| Crystal | Symmetry | Method | Result |
|---|---|---|---|
| Ni-Pt-Zn compound NiPt9Zn2 | P4/mmm, No. 123 | r²SCAN | nearest neighbours (Ni–Pt) 2.72 Å; nearest neighbours (Pt–Pt) 2.72 Å; nearest neighbours (Pt–Zn) 2.75 Å |
| Nb4FeRu5 | C2/m | r²SCAN | nearest neighbours (Nb–Ru) 2.58 Å; nearest neighbours (Nb–Fe) 2.63 Å; nearest neighbours (Fe–Ru) 2.67 Å |